DFT results

When the (10-10) intermetallic Pd2Bi surface in P-62m, no. 189 (film thickness 6.7 Å) is calculated with DFT (PBEsol), the surface energy per unit area is 1.01 J m⁻².